Computed values

Q: What does PBEsol give for Hf2CuAl3 (Cm)?
A: The D(E) averaged from about 0.2 eV below to about 0.2 eV above E$_F$ is 0.367 states/eV per atom.

Q: What does PBE give for Sr2FeNiO6 (P4/mmm)?
A: The D(E) averaged from about 0.2 eV below to about 0.2 eV above E$_F$ is 0.612 states/eV per atom and the largest atomic spin magnetic moment is 2.674 μB.